1. Ba2CaTe3 in P-3m1, at 600 K: r²SCAN+rVV10 phonon frequency below which 50% of the heat is carried for a grain size of 100 nm 51 1/cm, phonon frequency below which 90% of the heat is carried for a grain size of 100 nm 89 1/cm